{"compound": "MgHf2C", "space_group": "#166", "method": "optB88-vdW", "volume [Å^3/atom]": 18.0}
{"compound": "GaSnSe3", "space_group": "P-31m", "method": "r2SCAN+rVV10", "volume [Å^3/atom]": 25.9}